First-principles data

formula & symmetry & functional & remark & result \\
\hline
ZrRh2Cu & Fm-3m, no. 225 & r2SCAN & - & nearest-neighbour Rh–Cu distance 2.69 angstrom; nearest-neighbour Zr–Rh distance 2.69 angstrom \\
YNiGaAl3 & Cmcm, no. 63 & r2SCAN & - & Re(ε) at 633 nm 0.58; imaginary permittivity ε″ at 633 nm 23 \\
Ti2RhSi2 & P4/mbm, no. 127 & r2SCAN & - & G 122 GPa; elastic modulus (E) 298 GPa; Poisson's coefficient ν 0.23; ρ_calc 5.83 g cm⁻³; modulus of hydrostatic compression 180 GPa; universal elastic anisotropy (AU) 0.11 \\
KNaMoO2F4 & P4/nmm, no. 129 & r2SCAN & - & rate of change of the band gap with pressure -6.9 meV/GPa; calculated change in band gap per unit volumetric strain 0.23 eV; calculated logarithmic volume derivative of the minimum direct bandgap 0.21 eV; modulus of hydrostatic compression 32.8 GPa \\
Y5Rh2Pd & I4/mcm, no. 140 & r2SCAN & - & DOS at EF 0.83 per eV per atom \\
Na2Fe(CO3)(SO4) & P21/m, no. 11 & r2SCAN+U shifted to the HSE06 gap & - & direct absorption edge (α = 1 μm⁻¹) 5.27 eV; calculated onset energy in excess of the band gap Eg 1.05 eV; direct absorption edge (α = 10 μm⁻¹) 5.32 eV; α_dir(589 nm) 0.00 per μm; ideal solar cell efficiency η (thickness L = 0.5 μm, direct absorption) 0.0 % \\
SrZnOS & P212121, no. 19 & r2SCAN shifted to the HSE06 gap & - & a-axis refractive index at 589 nm 2.08; index of refraction for b-polarized light (589 nm) 2.18; index of refraction along c at a wavelength of 589 nm 2.08 \\
Ca2BiAs2 & P4/mbm, no. 127 & r2SCAN+rVV10 & - & band center ε_4p − EF of occupied As states -1.73 eV \\
BaCrC & P4/nmm, no. 129 & r2SCAN+rVV10 & metallic, and in good metals electrons carry most of the heat & K/μ 2.16; P-wave velocity VP 3.68 km s⁻¹; shear sound velocity 1.97 km s⁻¹; Debye velocity 2.20 km s⁻¹; Debye characteristic temperature 233 K; glass limit of κ_lat 0.54 W/m·K \\
LiYMo2O8 & P-1 & r2SCAN & - & K/μ 1.93; P-wave velocity VP 4.44 km s⁻¹; shear sound velocity 2.46 km s⁻¹; Debye velocity 2.74 km s⁻¹; Debye characteristic temperature 347 K; glass limit of κ_lat 0.94 W/m·K \\
SmEuCuS3 & Pnma, no. 62 & r2SCAN & - & nearest-neighbour Cu–S distance 2.32 angstrom; nearest-neighbour Sm–S distance 2.76 angstrom; nearest-neighbour Eu–S distance 2.97 angstrom \\
La4Pd3Zn & Pmm2, no. 25 & r2SCAN & - & worst-axis ρ0λ 28.7 ×10⁻¹⁶ Ω m² \\
Sc8PdAu2 & C2/m, no. 12 & r2SCAN & - & G 38.5 GPa; elastic modulus (E) 99.7 GPa; Poisson's coefficient ν 0.30; ρ_calc 6.04 g cm⁻³; modulus of hydrostatic compression 80.7 GPa; universal elastic anisotropy (AU) 0.51 \\
Sr3Pd4Ge4 & I-43m, no. 217 & r2SCAN & - & Re(ε) at 633 nm -1.6; imaginary permittivity ε″ at 633 nm 16 \\
Ca2TaMoO6 & P21/m, no. 11 & r2SCAN+U & - & compression modulus 172 GPa \\
LaNiI & P-3m1, no. 164 & r2SCAN+rVV10 & - & energy spacing of the two uppermost valence bands 0.68 eV \\
Y2Pd4Ga3Ge & P-4m2, no. 115 & r2SCAN & - & number of electrons in occupied 4p states per Ga atom 2.2; band center ε_4p − EF of occupied Ga states -3.04 eV; number of electrons in occupied 4s states per Ge atom 1.3; band center ε_4s − EF of occupied Ge states -9.12 eV; number of electrons in occupied 4p states per Ge atom 2.9; band center ε_4p − EF of occupied Ge states -3.53 eV \\
GaAlO3 & R32, no. 155 & r2SCAN & - & in-plane electron effective mass m*ab 0.33 m_e; effective electron mass in the c direction 0.37 m_e \\
Sc6SbSe3 & P21/m, no. 11 & r2SCAN & - & G 33.6 GPa; elastic modulus (E) 86.9 GPa; Poisson's coefficient ν 0.29; ρ_calc 4.66 g cm⁻³; modulus of hydrostatic compression 67.0 GPa; universal elastic anisotropy (AU) 1.0 \\
TlVO2(TeO3) & Pna21 & r2SCAN shifted to the HSE06 gap & - & direct absorption edge (α = 1 μm⁻¹) 3.59 eV; calculated onset energy in excess of the band gap Eg 0.05 eV; direct absorption edge (α = 10 μm⁻¹) 3.67 eV; α_dir(589 nm) 0.00 per μm; ideal solar cell efficiency η (thickness L = 0.5 μm, direct absorption) 0.9 % \\
Sc4InAl3 & Pmma, no. 51 & r2SCAN & - & number of electrons in occupied 3p states per Al atom 2.4; band center ε_3p − EF of occupied Al states -2.63 eV \\
Ce3PdPt2Sn3 & P-62m, no. 189 & r2SCAN & - & orbital-resolved DOS at EF for Ce 5d (eV⁻¹ per Ce atom) 0.34; orbital-resolved DOS at EF for Ce 4f (eV⁻¹ per Ce atom) 0.48; orbital-resolved DOS at EF for Pd 4d (eV⁻¹ per Pd atom) 0.19; orbital-resolved DOS at EF for Pt 5d (eV⁻¹ per Pt atom) 0.098; orbital-resolved DOS at EF for Sn 5s (eV⁻¹ per Sn atom) 0.057; orbital-resolved DOS at EF for Sn 5p (eV⁻¹ per Sn atom) 0.20 \\
Ba2CaB6O12 & R-3, no. 148 & r2SCAN & - & ab-plane hole mass 2.2 m_e; mh* along c 21 m_e \\
C10H18BrNO4S & P21 & r2SCAN+rVV10 & - & K/μ 2.27; P-wave velocity VP 4.02 km s⁻¹; shear sound velocity 2.12 km s⁻¹; Debye velocity 2.37 km s⁻¹; Debye characteristic temperature 341 K; glass limit of κ_lat 1.1 W/m·K \\